Computed values

formula	space group	case	theory	remark	result
c-silicon	-	carbon–arsenic defect pair (C_i–As_Si), charge -1, Cs symmetry, local vibrational mode: the highest of 2	HSE06 at r²SCAN's lattice	-	harmonic wavenumber (64-site cell, one k-point) 995 cm-1
OH⁻ + GaH(OH) fragmentation channel in DEA to gaseous GaH(OH)2	-	-	ωB97M-V//ωB97X-D3(BJ)	not checked against measurements	thermochemical threshold energy at 0 K 2.73 eV
decomposition of surface-bound CH2NH2 to surface-bound CH2NH and hydrogen adatom on Ru(0001)	-	-	RPBE//rev-vdW-DF2	-	activation barrier from the adsorbed reactant 1.14 eV
CH3NC(CH3)NCH2 on Al/Rh-terminated RhAl(110)	-	-	r²SCAN+rVV10//rev-vdW-DF2	the same calculation in rev-vdW-DF2 missed its lab check	adsorption energy (negative if bound) -2.86 eV; formation energy (against CH4(g), NH3(g) and H2(g)) 4.06 eV
the aqueous half-reaction [Fe(H3SiO4)(H2O)5]²⁺ + e⁻ ⇌ [Fe(H3SiO4)(H2O)5]⁺	-	ligand, in any protonation state: silicate	ωB97M-V/C-PCM//B3LYP-D4 with no outer waters and a literature proton hydration energy	the same calculation in ωB97M-V/SMD missed its lab check	standard reduction potential vs SHE 1.48 V
clean Si(001)-(2×1) with a top layer of Sb	-	neutral Ge atom on Si's site, surface supercell of 2.36 nm²	rev-vdW-DF2//r²SCAN+rVV10	r2SCAN+rVV10 missed its lab check	segregation energy from the ninth atomic layer to the second atomic layer (negative if favourable) -0.07 eV; segregation energy from the ninth atomic layer to the third atomic layer (between the dimer rows) (negative if favourable) -0.04 eV; segregation energy from the ninth atomic layer to the fourth atomic layer (between the dimer rows) (negative if favourable) -0.04 eV; segregation energy from the ninth atomic layer to the fourth atomic layer (under a dimer row) (negative if favourable) 0.02 eV; segregation energy from the ninth atomic layer to the sixth atomic layer (negative if favourable) 0.00 eV
amorphous In2O3	-	In atom (bonded to 7 O; 3.97 Å from the defect) at an O vacancy holding one H (charge +1; as H on metal; the missing O was bonded to 3 In; nearest metals In at 1.6 Å, In at 2.2 Å, In at 2.4 Å, In at 3.1 Å and In at 3.8 Å)	LAK on r²SCAN geometries	such values missed their lab check, which had only other elements; a learned potential made the glass; includes a lasting rearrangement of the glass	quadrupole coupling C_Q of ¹¹⁵In 222 MHz
amorphous InGaZnO4 quenched at 3 K/ps	-	Ga atom (bonded to 4 O; 2.67 Å from the defect) at an O vacancy (charge +2; the missing O was bonded to 1 In, 1 Ga and 2 Zn; nearest metals Zn at 2.2 Å, In at 2.5 Å, Ga at 2.7 Å, Zn at 3.0 Å and In at 3.5 Å)	r2SCAN	such values missed their lab check; a learned potential made the glass; includes a lasting rearrangement of the glass	quadrupole coupling C_Q of ⁷¹Ga -26.2 MHz; field-gradient asymmetry η 0.76
gaseous Te(NHMe)2⁺	-	doublet, cation of: bis(methylamido)tellurium	ωB97X-D3(BJ)	-	shortest Te-N distance (center to ligand) 1.937 Å; longest Te-N distance (center to ligand) 1.951 Å; N-Te-N angle 96 degrees
bare NiSi (010) substrate (Pnma axes, b < a, c)	-	Cl atom (bonded to Si of the surface; Cl-surface Si 2.12 Å) of reacted GeCl4 (split into Cl3Ge (on Ni and Si) and Cl (on Si)), coverage 0.89 × 10¹⁴ cm⁻²	r²SCAN ΔSCF on r²SCAN+rVV10 geometries	not checked against measurements; the thin slab distorts; the surface is metastable, as it has a lower form; other products may be lower	core-level Cl 2p3/2 binding-energy shift (relative to Cl bonded to Ge in gaseous GeCl4, after adding the adsorbate-free surface's work function) -3.16 eV; initial-state part of the Cl 2p3/2 shift (relative to Cl bonded to Ge in gaseous GeCl4, after adding the adsorbate-free surface's work function) -0.70 eV; final-state (screening) part of the Cl 2p3/2 shift (relative to Cl bonded to Ge in gaseous GeCl4, after adding the adsorbate-free surface's work function) -2.46 eV
Na adatom on a freestanding 2H-WSe2 monolayer	-	-	HSE06	such sites, shapes and spins missed their lab check	height of the Na atom above the sheet's outer atomic plane (charge 0) 2.18 Å; Bader charge of the Na atom (charge 0) 0.84 e; net spin moment (charge -1) 0.0 μB; distance from the Na atom to its nearest neighbour, Se (charge -1) 2.81 Å; height of the Na atom above the sheet's outer atomic plane (charge -1) 2.12 Å; Bader charge of the Na atom (charge -1) 0.84 e
amorphous indium gallium zinc oxide with an atomic ratio of In:Ga:Zn = 2:3:1	-	O atom (bonded to 3 In and 1 Zn; 2.85 Å from the defect) at an O vacancy holding one H (charge -1; as H on metal; the missing O was bonded to 1 In and 2 Ga; nearest metals Ga at 2.0 Å, In at 2.1 Å, Ga at 2.2 Å, Ga at 2.6 Å and Ga at 3.4 Å)	r2SCAN	not checked against measurements; a learned potential made the glass; it may ionize in a larger cell; metals trap two of the electrons, and in HSE06 such forms are almost never as stable as charge +1; without the cell's charged background, about 0.2 eV higher per unit of positive charge; with the core hole its sign may differ	initial-state O 1s binding-energy shift (relative to its element's mean in the defect-free film) 0.46 eV; initial-state O 1s binding-energy shift (relative to the same atom without the defect) -0.10 eV
gas-phase dissociation SiI(NMe2)3 → Si(NMe2)3 + I	-	-	ωB97M-V//ωB97X-D3(BJ)	not checked against measurements	bond dissociation energy at 0 K 3.61 eV
amorphous Al2O3 with 7.2 OH per 100 Å² of surface	-	MoO2Cl2 adsorbed on a full inhibitor layer of 2,2,6,6-tetramethyl-3,5-heptanedione (enol) (bound by Hthd + OH* → C11H19O2* + H2O; 1.8 per nm²), less one molecule per cell,, supercell area of 1.11 nm²	rev-vdW-DF2//r²SCAN+rVV10	not checked against measurements; one patch of a glass that a learned potential made; the slab has a lower form	molecular adsorption energy (negative if bound) -1.46 eV
a-Si3N4 surface bearing 4.3 NH2 groups and 4.3 NH groups per nm²	-	reaction N-H* + WOCl4 → N-WOCl3* + HCl, supercell area of 1.16 nm²	optB88-vdW//r²SCAN+rVV10	not checked against measurements; its edge-sharing tetrahedra may be unusually reactive; one patch of a glass that a learned potential made; the slab has a lower form	reaction energy (from the separated reactants to the adsorbed products) -0.79 eV; reaction energy (from the separated reactants to the separated products) -0.47 eV; reaction energy (from the separated reactants to the separated products, with the surface annealed) -0.61 eV; desorption energy of the gaseous product 0.32 eV
gas-phase ion-pair formation e⁻ + SbPhCl2 → SbPhCl⁺ + Cl⁻ + e⁻	-	-	r²SCAN-D4//ωB97X-D3(BJ)	not checked against measurements	thermochemical threshold energy at 0 K 7.17 eV
monoclinic zirconium dioxide	-	carbon-for-oxygen substitution (C_O), charge +3, spin 1/2, on the O site with 3 Zr at a mean 2.09 Å, about C1 symmetry, nucleus: Zr with 6 O at 2.03 to 2.32 Å and 1 C at 2.48 Å, 2.48 Å from the atom with the most spin	PBEsol on HSE06 geometries	-	quadrupole coupling eQVzz/h of ⁹¹Zr -32.2 MHz; net spin on the atom (in its Voronoi cell) 0.068 electrons
wurtzite GaN with In on 8.33% of the cation sites	-	(0001) film at +2% biaxial strain, one quasi-random Ga44In4N48 cell, single domain	r2SCAN	not checked against measurements	elastic constant C11 311 GPa; elastic constant C12 101 GPa; elastic constant C13 87 GPa; elastic constant C33 338 GPa; elastic constant C44 95 GPa
aqueous half-reaction [Ir(OH)6]²⁻ + e⁻ ⇌ [Ir(OH)6]³⁻	-	-	PBE0-D3(BJ)/SMD//B3LYP-D4 with no outer waters and a literature proton hydration energy	the same calculation in ωB97M-V/SMD missed its lab check; the method's mean absolute error on like measurements is 0.38 V	standard reduction potential vs SHE -1.15 V
a-SiBCN (8 at.% H, Si28B24N54C8H10 supercell)	-	one triplet O2 molecule, bottleneck geometry for a single cell: centre to nearest atom of the empty glass 0.59 Å, shortest guest–glass separation O···Si 1.92 Å	r²SCAN+rVV10	not checked against measurements; the glass is a bond-switching model; bonds of the glass change; the search can miss sites where the gas takes an electron or reacts; for the intact gas, which may also react with the glass; the gas reacts beyond the saddle; counted from a lower form of the glass; the gas is partly an ion, which semilocal DFT favours; some of the gas's spin passes to the glass; another electronic state may be lower	barrier to permeation (highest point of the easiest path through the glass, relative to the free gas) 2.09 eV; barrier to diffusion (highest point of the easiest path through the glass, relative to the lowest site) 2.41 eV; zero-point correction to the barrier to permeation 0.05 eV
clean Mo(110) surface	-	surface Mo atom (bonded to 10 Mo, and to F of the adsorbate; level with the adsorbate-free surface's top heavy atom; one of 8 alike) beside the adsorbed product of the step WF5* → WF4* + F* (earlier: WF6 dissociates at its bond to F), coverage 0.89 × 10¹⁴ cm⁻²	r²SCAN on r²SCAN+rVV10 geometries	the product may have lower forms	Bader charge of Mo (ground state) 0.25 e; Bader charge of Mo (with the core hole, counting its charge) -0.17 e; range of the initial-state Mo 3d5/2 shifts over the like atoms (highest less lowest) 0.18 eV
an isolated pair of neutral Rh and Bi atoms	-	lowest electronic state found, head-on collision, by centre-of-mass energy	scalar-relativistic CCSD(T)	not checked against measurements	distance of closest approach (at 300 eV) 1.015 Å
Zr3Al	Pm-3m, No. 221	-	PBEsol	not checked against measurements	electron-phonon coupling constant λ 0.399; transport electron-phonon coupling constant λ_tr 0.390; logarithmic average phonon energy ω_log 16.9 meV
bare GaAs (001) slab with a c(4×4)β surface reconstruction	-	neutral In atom on Ga's site, surface supercell of 1.28 nm²	r²SCAN+rVV10	-	mean length of the In atom's bonds to the host (in the third atomic layer) 2.65 Å; mean length of the In atom's bonds to the host (in the fifth atomic layer) 2.59 Å; mean length of the In atom's bonds to the host (in the seventh atomic layer) 2.59 Å; mean length of the In atom's bonds to the host (in the ninth atomic layer) 2.58 Å
substitutional Ag at the W site 5.1 Å below the Si-terminated (112) surface of tetragonal WSi2	-	-	rev-vdW-DF2	this method missed its lab check on pure metals	substitution energy (Ag taken from solid Ag, W returned to solid W) 3.11 eV
amorphous SiO2 with 4.1 OH per nm²	-	bis(ethylcyclopentadienyl)ruthenium adsorbed on a full inhibitor layer of butyl(dimethylamino)dimethylsilane (bound by SiMe2(nBu)(NMe2) + H* → SiC6H15* + C2H7N; 2.1 per nm²), less one molecule per cell,, 1.45 nm² cell	r²SCAN+rVV10	one patch of a glass that a learned potential made; the slab has a lower form	shortest distance from the molecule's Ru to the surface's H 2.60 Å; height of the precursor's Ru above the undisturbed layer's top heavy atom -1.7 Å; net Bader charge of the adsorbed molecule 0.06 e
AlH3 on Al-terminated Al3Ti(110)	-	-	detailed balance with unit sticking on RPBE//rev-vdW-DF2	the same calculation in rev-vdW-DF2 missed its lab check on binding energies	log10 of the desorption rate constant in s⁻¹ (200 °C) 0.6; log10 of the desorption rate constant in s⁻¹ (300 °C) 3.4; log10 of the desorption rate constant in s⁻¹ (400 °C) 5.3
Ca-doped tetragonal (P42/nmc) HfO2 with Ca on 6.25% of cation sites and compensating vacancies on 3.12% of O sites	-	on a (111) polar-phase template at +2% epitaxial strain, in its own energetically favored orientation, one Hf30Ca2O62 quasirandom configuration	LDA	the same calculation in r2SCAN+rVV10 missed its lab check; the tetragonal cell is distorted, and is tetragonal only on average; functionals disagree widely	mean static permittivity (at fixed strain) 36.0; static permittivity normal to the film (at fixed strain, with its fourfold axis at about 55° to the film's normal) 23.3; lowest principal static permittivity (at fixed strain) 21.8; middle principal static permittivity (at fixed strain) 24.9; highest principal static permittivity (at fixed strain) 61.3
adlayer of acac on Al-terminated RuAl(100)	-	1.07 nm² cell, acac: acetylacetonate	RPBE//rev-vdW-DF2	not checked against measurements; a forced packing, past saturation	mean formation energy per adsorbate (5.6 per nm², against CH4(g), H2O(g) and H2(g)) 6.71 eV
gas-phase reaction GaMe2(OMe) → GaMe(OMe) + Me	-	-	PBE0-D3(BJ)	not checked against measurements	bond dissociation enthalpy at 298 K 303.8 kJ/mol; reaction entropy at 298 K and 1 bar 157 J/(mol K)
amorphous Ta2O5 with 4.7 OH per nm²	-	reaction O-H* + Hf(NMe2)4 → O-Hf(NMe2)3* + HNMe2 (Hf(NMe2)4 = tetrakis(dimethylamido)hafnium) at a full inhibitor layer of butanethiol (bound by BuSH + OH* → C4H9S* + H2O; 3.1 per nm²), 1.27 nm² cell, gas at 10 Pa	transition-state theory on optB88-vdW//r²SCAN+rVV10	not checked against measurements; from a constrained structure, not a true saddle; one patch of a glass that a learned potential made; the slab has a lower form; with estimated vibrations	log10 of the net rate per site in s⁻¹, ignoring competing reactions (150 °C) 0.6; log10 of the net rate per site in s⁻¹, ignoring competing reactions (250 °C) -0.8; log10 of the net rate per site in s⁻¹, ignoring competing reactions (350 °C) -1.8
interstitial H in amorphous In-Ga-Zn oxide (In:Ga:Zn = 10:1:1)	-	mean over samples	DD-PBE0 + transition-state theory with r²SCAN prefactors	a learned potential made the glass; the activation energy is too high, to judge by measurements	log10 of the defect's diffusivity in cm²/s (charge +1, at 100 °C) -20.3; log10 of the defect's diffusivity in cm²/s (charge +1, at 200 °C) -16.2; log10 of the defect's diffusivity in cm²/s (charge +1, at 300 °C) -13.6; log10 of the defect's diffusivity in cm²/s (charge +1, at 400 °C) -11.7